HfTi3Si4 (Pmmm) / DFT (PBEsol) / density of states N(E) averaged over approximately EF ± 0.2 eV: 0.539 states/eV per atom
HfZrBr3Cl3 (No. 157), P = 0.5 GPa / DFT (LDA) (remark: doubtful: the average over energy may be far from the value at the Fermi level itself, and can even change the other way) / density of states N(E) averaged over approximately EF ± 0.2 eV: 0.348 states/eV per atom
Pt3SSe5 (No. 156), under biaxial strain of +3% in the (0001) plane / r2SCAN+rVV10 / density of states N(E) averaged over approximately EF ± 0.2 eV: 0.182 states/eV per atom
NiCuIn3 (No. 156), -1.5% strain along the [1-100] axis, no transverse cell relaxation / DFT (PBEsol) / density of states N(E) averaged over approximately EF ± 0.2 eV: 0.223 states/eV per atom / strain energy Es: 2.043 meV per atom / σ_uniaxial (tensile > 0): -2.277 GPa
Hf2NbTi2C5 (No. 160), under biaxial strain of +1.5% in the (0001) plane / WC / density of states N(E) averaged over approximately EF ± 0.2 eV: 0.234 states/eV per atom
SbGaSe2Te (No. 8) / vdW-DF-cx / density of states N(E) averaged over approximately EF ± 0.2 eV: 0.312 states/eV per atom
HfSnSe3Te (No. 8) / SCAN / density of states N(E) averaged over approximately EF ± 0.2 eV: 0.235 states/eV per atom
WTi3Si2Ge2 (Pm) / DFT (r2SCAN) / density of states N(E) averaged over approximately EF ± 0.2 eV: 0.476 states/eV per atom